Simulation summary

1. Sr4AlTaO8 (Cmmm), (101) surface, ending in Sr4AlTaO8 over Sr4AlTaO8, from the bulk band edges: r²SCAN ionization potential 4.51 eV
2. ordered In₀.₂₅Al₀.₇₅Sb (P4̄3m), point defect Si(Al), in the growth that favours it most: r2SCAN+rVV10 with HSE06 band edges (remark: further charges may be stable) defect formation energy with E_F halfway between the VBM and CBM 0.89 eV
3. Si₂(CN₂)N₂ (Aea2), point defect Ga(C): HSE06 E_ZPL (electron capture, initial charge 0) 4.16 eV, Franck–Condon shift for electron capture at charge 0 0.79 eV, mean phonon energy ħω for electron capture at q = 0 87 meV, lower-bound estimate of the Huang–Rhys parameter S for electron trapping in charge state 0 9.1, classical barrier height E_b for radiationless electron capture at defect charge 0 3.56 eV, peak photon energy emitted if electron capture by the 0 charge state is radiative 3.37 eV
4. CaFe2O4-type BaLa₂O₄, point defect Y(Ba): HSE06 (remark: further charges may be stable) (+/0) defect level above the top of the valence band 4.53 eV, (+/0) defect level below the bottom of the conduction band 0.01 eV
5. BaPt2Ga2 (P21/c), (100) surface, ending in Ga over Pt and Ba: r²SCAN direction-averaged surface stress (tensile positive) 0.7 N/m
6. Al0.75Ga0.25N (P63mc), random alloy: r²SCAN energy of mixing 3.3 meV/atom, enthalpic interaction parameter 0.035 eV per shared site, ρ 4.03 g/cm³, departure of the cell volume from Vegard's law (positive if larger) 0.1 %
7. cubic gallium arsenide, (Si(As) + V(Ga)) complex: HSE06 (remark: Si_As–v_Ga(0) can rearrange into a lower defect; Si_As–v_Ga can rearrange into a lower defect; v_Ga can rearrange into a lower defect) pair binding energy for E_F at the VBM (positive if bound) 1.20 eV, pair binding energy for neutral defects (positive if bound) 1.20 eV
8. wurtzite AlN (P63mc), Be on Al's site next to Ca on Al's site: HSE06 (remark: the host may rearrange around Be_Al–Ca_Al(+1)) net magnetic moment of the defect with charge +1 1 Bohr magnetons